Simulation summary

At the PBEsol+DMFT level, Nb$_{2}$MoCo (P4/mmm) shows a largest long-lived d-shell local moment in the paramagnetic state of 0.545 μB, a largest instantaneous d-shell magnetic moment of 1.730 μB and a quasiparticle mass renormalisation of 1.559.

According to PBEsol+DMFT, CrPd8 (I4/mmm) (remark: not the ground state) has a largest long-lived d-shell local moment in the paramagnetic state of 4.068 μB and a largest instantaneous d-shell magnetic moment of 4.199 μB.

According to PBEsol+DMFT, Mg$_{2}$Pd$_{9}$In (P4/mmm) has a largest long-lived d-shell local moment in the paramagnetic state of 0.047 μB and a largest instantaneous d-shell magnetic moment of 0.669 μB.

At the PBEsol+DMFT level, Nb8Mn5Fe3 (Pm-3m) shows a largest long-lived d-shell local moment in the paramagnetic state of 0.882 μB, a largest instantaneous d-shell magnetic moment of 1.900 μB and a quasiparticle mass renormalisation of 1.849.

According to PBEsol+DMFT, a neutral missing Al atom (V$_{Al}$) (14-fold site) in MnCu$_{3}$Al$_{4}$ (P4/mmm) (32-atom cell) has a largest long-lived d-shell local moment in the paramagnetic state of 2.825 μB and a largest instantaneous d-shell magnetic moment of 3.138 μB.

According to PBEsol+DMFT, MnSb2 (Pa-3) has a largest long-lived d-shell local moment in the paramagnetic state of 3.156 μB and a largest instantaneous d-shell magnetic moment of 3.354 μB.

According to PBEsol+DMFT, Pd2AgSn (Fm-3m) has a largest long-lived d-shell local moment in the paramagnetic state of 0.019 μB, a largest instantaneous d-shell magnetic moment of 0.652 μB and a quasiparticle mass renormalisation of 1.015.

At the PBEsol+DMFT level, PdPtNiTe$_{6}$ (P312) shows a largest long-lived d-shell local moment in the paramagnetic state of 0.116 μB, a largest instantaneous d-shell magnetic moment of 1.022 μB and a quasiparticle mass renormalisation of 1.085.